Simulation summary

| Formula | Space group | Case | Theory | Result |
|---|---|---|---|---|
| cubic GaSi23 | Pm-3n, no. 223 | (111) surface plane, Si termination above 3 Si and, on the other side, Si termination above Ga and 3 Si | r²SCAN | mean E_surf 1.05 J m⁻²; mean direction-averaged surface stress (tensile positive) -0.7 N/m |
| tetragonal AlZnIr2Ni2Ti2 | P-4m2, no. 115 | (001) surface plane, half a plane of TiZn termination above NiIr | r²SCAN | specific surface energy 2.50 J m⁻² |